Computed values

When an In atom (bonded to 6 O; 3.88 Å from the defect) at an O vacancy (charge +2; the missing O was bonded to 3 In; nearest metals In at 2.2 Å, In at 2.3 Å, In at 2.6 Å, Ga at 3.3 Å and Zn at 3.7 Å) in reduced-density amorphous InGaZnO4 (ρ = 4.75 g cm⁻³) is calculated with HSE06 on r2SCAN geometries (remark: such values missed their lab check, which had only other elements; a learned potential made the glass; includes a lasting rearrangement of the glass), the quadrupole coupling C_Q of ¹¹⁵In is -238 MHz.